DFT results

With LDA, we obtain for Mg4SSe3 (Pm-3m, No. 221) (under 3 GPa pressure) a theoretical Eg of 1.9 eV. With TM, we obtain for Ti8PbGe3 (Imm2, No. 44) a DOS near EF (about ±0.4 eV) of 0.825 states/eV per atom. Calculations on As2S2Te (R3m, No. 160) with LAK (remark: doubtful) yield a hole effective mass (harmonic mean over directions) of 0.423 m_e. Calculations on LaAgCdSb2 (P3m1) with HSEsol yield a theoretical Eg of 0.5 eV. Calculations on 1T-SiTe2 ((0001) in-plane biaxial strain of -1.2%) with r2SCAN+rVV10 yield a lattice parameter a of 3.739 angstrom, a c of 6.814 angstrom, a D_calc of 5.701 g/cm^3, a mean nearest-neighbour distance of 2.699 angstrom, a minimum first-shell distance around Si of 2.699 angstrom and a longest Si bond length in the first coordination shell of 2.699 angstrom. Experimentally, unstrained SiTe2 (phase not stated) has a density of 4.39 g/cm³. With mBJ, we obtain for AgHg2AlSe4 (I-42m, No. 121) an electron effective mass m* of 0.13 m_e. With r2SCAN-L, we obtain for IrRuPt2O8 (Immm, No. 71) (remark: doubtful) an atomic volume of 11 Å³ per atom. With PBEsol, we obtain for Ba2TiPbO6 (Fm-3m) a formation energy per atom of -2.5 eV per atom. Calculations on VWSb4 (Cm, No. 8) with PET-OMAD-S (machine-learned potential) (remark: without LO-TO splitting) yield an ω_max(Γ) of 270 cm-1. With PBEsol, we obtain for Rb2CaMgF6 (Fm-3m, No. 225) a theoretical direct gap Eg,dir of 6.917 eV. Calculations on KCu4P3 (R-3m, No. 166) with r2SCAN (remark: without LO-TO splitting) yield an ω_max(Γ) of 339 cm-1. With evGW0@r2SCAN, we obtain for CsKRb2Li4Te4 (I4mm) a theoretical Eg of 4.0 eV. Calculations on TiAl2 (Cmcm) (on the lattice of MoAl2) with PBEsol yield an electron-phonon resistivity at 300 K of 22 micro-ohm cm. Calculations on LaYO2H2 (P-4m2, No. 115) (1/1 superlattice) with SG4 yield a hole effective mass (harmonic mean over directions) of 1.538 m_e, a Voigt–Reuss–Hill shear modulus of 65.61 GPa, an E_VRH of 166.6 GPa, a ν_VRH of 0.270, an isotropic aggregate VP of 6.182 km s⁻¹ and a polycrystalline transverse sound velocity of 3.471 km s⁻¹. With r2SCAN, we obtain for CsBa2F5 (I4/mmm, No. 139) an atomic volume of 22 Å³ per atom. Calculations on Co3Si (P63/mmc, No. 194) (under uniaxial strain of -2.4% in the [0001] direction) with HSE06 yield a lowest ω_opt(Γ) (< 0 if imaginary) of -45.99 cm-1.